Calculated properties

MgZnSi$_2$As$_4$ (I$\bar{4}$), T = 300 K; r²SCAN; frequency below which phonons contribute 50% of κ$_L$: 47 cm⁻¹; frequency below which phonons contribute 90% of κ$_L$: 113 cm⁻¹
WO3 (Pnma), electrons; HSE06+SOC; S at carrier concentration 1e+18 cm⁻³ and T = 300 K: -409 μV K⁻¹; S at carrier concentration 1e+19 cm⁻³ and T = 300 K: -240 μV K⁻¹; S at carrier concentration 1e+20 cm⁻³ and T = 300 K: -163 μV K⁻¹; S at carrier concentration 1e+21 cm⁻³ and T = 300 K: -48 μV K⁻¹
Mg$_2$SnF$_6$ (P$\bar{3}$1m), electron carriers; r²SCAN+SOC; S at carrier concentration 1e+18 cm⁻³ and T = 900 K: -739 μV K⁻¹; S at carrier concentration 1e+19 cm⁻³ and T = 900 K: -541 μV K⁻¹; S at carrier concentration 1e+20 cm⁻³ and T = 900 K: -345 μV K⁻¹; S at carrier concentration 1e+21 cm⁻³ and T = 900 K: -162 μV K⁻¹
Tb2Ni2Al (Immm); r²SCAN; Fermi velocity v$_F$ (rms): 0.44 ×10⁶ m/s; logarithmic moment ω$_{ln}$ of the Eliashberg function: 13 meV; λ-weighted rms phonon frequency √⟨ω²⟩: 16 meV; λ⟨(ħω)²⟩: 100 meV²; phonon energy at which the cumulative electron-phonon coupling λ(ω) reaches half its total: 14 meV; maximum phonon energy: 37 meV
BaCuScS3 (Cmcm), at 600 K; r²SCAN; lattice heat conductivity: 1.6 W/mK; isotopically pure κ$_{ph}$: 1.6 W/mK; phonon thermal conductivity κ$_{ph}$ in grains of size 100 nm: 1.3 W/mK; lattice heat diffusivity: 0.83 mm²/s; C$_V$ per unit volume: 1.90 MJ/(m³ K); heat-capacity-weighted anharmonic linewidth (% of frequency): 5.2
Mn$_3$PtO$_8$ (R$\bar{3}$m), T = 600 K; r²SCAN+U+rVV10; median heat-carrier MFP: 57 nm; median group velocity v$_g$ of the heat carriers: 4.1 km/s; κ-weighted median phonon relaxation time: 12 ps
sodium hydrosulfide (NaSH) (P2$_1$/m), electron carriers; r²SCAN+SOC; S at carrier concentration 1e+18 cm⁻³ and T = 900 K: -570 μV K⁻¹; S at carrier concentration 1e+19 cm⁻³ and T = 900 K: -375 μV K⁻¹; S at carrier concentration 1e+20 cm⁻³ and T = 900 K: -202 μV K⁻¹; S at carrier concentration 1e+21 cm⁻³ and T = 900 K: -79 μV K⁻¹
CsAgBr$_2$ (P4/nmm); r²SCAN+rVV10; mean force-constant self-term for Cs: 21 N/m; mean force-constant self-term for Ag: 45 N/m; mean force-constant self-term for Br: 44 N/m
La$_2$ScTaO$_7$ (Imma), electron carriers; r²SCAN+SOC; largest ratio of power factor to scattering time at room temperature: 11 ×10¹⁰ W/(m K² s); largest ratio of power factor to scattering time at 600 K: 16 ×10¹⁰ W/(m K² s); largest ratio of power factor to scattering time at 900 K: 18 ×10¹⁰ W/(m K² s)
KCuNpS$_3$ (Cmcm), T = 300 K; r²SCAN; lattice heat conductivity: 2.9 W/mK; isotopically pure κ$_{ph}$: 2.9 W/mK; phonon thermal conductivity κ$_{ph}$ in grains of size 100 nm: 2.0 W/mK; lattice heat diffusivity: 1.8 mm²/s; C$_V$ per unit volume: 1.63 MJ/(m³ K); heat-capacity-weighted anharmonic linewidth (% of frequency): 2.8
ScFeC2 (P4/nmm); r²SCAN; average phonon frequency of the Sc atoms: 246 cm⁻¹; average phonon frequency of the Fe atoms: 251 cm⁻¹; average phonon frequency of the C atoms: 564 cm⁻¹
MnHf(SO$_4$)$_3$ (R3c); r²SCAN+U and HSE06 (remark: signs depend on the cell's orientation); piezoelectric modulus d$_{15}$: 0.3 pC/N; piezoelectric modulus d$_{22}$: 2.0 pC/N; piezoelectric modulus d$_{31}$: -0.6 pC/N; piezoelectric modulus d$_{33}$: 0.1 pC/N
V$_2$OF$_7$ (Cm); HSE; electronic part of the relative permittivity (ε$_{el}$): 2.27; refractive index (RI): 1.51; birefringence: 0.103; normal-incidence reflectance below the band gap: 0.041; high-frequency polarizability α$_∞$: 10.0 Å³ per formula unit
BaPr$_2$ZnS$_5$ (I4/mcm); r²SCAN (remark: 4f levels left out); calculated smallest direct gap: 1.58 eV
SrMnF5 (C2/c); r²SCAN+U; E$_f$: -3.42 eV atom⁻¹
Cu2S (P43212), electrons; r²SCAN+SOC (remark: The undoped crystal's own electrons and holes change the coefficient by 10 μV/K or more up to 10¹⁸ per cm³ at 900 K, and the second set's often at heavier doping and lower temperature too. Those values hang on the gap, and on giving electrons and holes the same relaxation time. r2SCAN usually makes a gap too narrow. HSE06 gives these bands a gap of 1.73 eV); S at carrier concentration 1e+18 cm⁻³ and T = 600 K: -430 μV K⁻¹; S at carrier concentration 1e+19 cm⁻³ and T = 600 K: -240 μV K⁻¹; S at carrier concentration 1e+20 cm⁻³ and T = 600 K: -108 μV K⁻¹
KBa4Sb3O (I4/mcm); r²SCAN+rVV10 and r²SCAN; Fröhlich polaron constant α of conduction electrons: 2.19; polaronic binding energy of a conduction electron: 44 meV; polaron mass for electrons: 1.4 m_0; average longitudinal optical (LO) phonon energy: 20 meV
Ag6MgF12 (R-3); r²SCAN; E$_f$: -1.67 eV atom⁻¹
Na3RhH6 (Pnma), electrons; HSE06+SOC; S at carrier concentration 1e+18 cm⁻³ and T = 900 K: -650 μV K⁻¹; S at carrier concentration 1e+19 cm⁻³ and T = 900 K: -452 μV K⁻¹; S at carrier concentration 1e+20 cm⁻³ and T = 900 K: -258 μV K⁻¹; S at carrier concentration 1e+21 cm⁻³ and T = 900 K: -93 μV K⁻¹
Cs$_3$Cr$_2$Cl$_9$ (P6$_3$/mmc), T = 300 K; r²SCAN+U+rVV10; third- to second-order force ratio F$_3$/F$_2$ in percent at classical thermal displacements: 21; percentage contribution of four-phonon processes to the scattering of heat-carrying phonons: 12; percent of lattice heat conduction due to interband phonon tunneling: 16
CdZn4Te4S (Imm2); HSE06+SOC; intrinsic charge-carrier density (n$_i$, 900 K): 2.1e+14 per cm³
Na$_4$Mn$_2$O$_5$ (Fddd); r²SCAN+U; √⟨u_a²⟩ of O at 298 K: 0.077 Å; rms displacement of O along the b axis at 298 K: 0.092 Å; 298 K rms displacement ⟨u_c²⟩^(1/2) of oxygen atoms: 0.072 Å
2H-barium manganite (P6$_3$/mmc); HSE; electronic part of the relative permittivity (ε$_{el}$): 4.54; refractive index (RI): 2.13; birefringence: 0.494; normal-incidence reflectance below the band gap: 0.131; high-frequency polarizability α$_∞$: 8.85 Å³ per formula unit
YPtSn (P-62m); PBEsol+SOC; electrical resistivity at 300 K: 34.0 micro-ohm cm